r²SCAN+rVV10 run on Al2As3K3 in No. 11 finished: net magnetic moment μ = 0.00 Bohr magnetons per atom